DFT results

Crystal & Case & Functional & Remark & ⁶⁷Zn quadrupole coupling C_Q (eQV_zz/h) [MHz] \\
\hline
amorphous multicomponent oxide with In, Ga and Zn cations in a mole ratio of 2:1:2 & Zn atom (bonded to 4 O; 3.44 Å from the defect) at an O vacancy with one H 2.9 Å away (charge -1; as H on metal; the missing O was bonded to 2 Ga and 1 Zn; the metals nearest to the vacant site are In at 2.1 Å, In at 2.1 Å, Zn at 2.2 Å, Zn at 3.3 Å and Ga at 3.4 Å) & HSE06 on r2SCAN geometries & such values missed their lab check; a learned potential made the glass; it may ionize in a larger cell; metals trap two of the electrons, and in HSE06 such forms are almost never as stable as charge +1; includes a lasting rearrangement of the glass & 35.5 \\
amorphous oxide of Ga and Zn in the atomic ratio 1:2 & Zn atom (bonded to 4 O; 3.60 Å from the defect) at interstitial H (charge -1; as H on metal; nearest metals Ga at 1.7 Å, Zn at 1.7 Å, Ga at 2.6 Å, Zn at 2.9 Å and Zn at 3.3 Å) & HSE06 on r2SCAN geometries & such values missed their lab check; a learned potential made the glass; usually not the lowest form at this charge & -21.0 \\